Computed values

crystal; space group; theory; remark; result
SmInS2; R-3m; HSE06 with spin-orbit coupling where it matters, at 300 K; without spin-orbit coupling; density-of-states mass of the holes in HSE06 0.34 mₑ
Sr2Al7Ge; P4/mmm; r2SCAN meta-GGA; -; "density 3.29 g/cm³; energy above competing phases 40 meV/atom; cohesive energy 3.54 eV/atom; states at Fermi level 0.27 per eV per atom"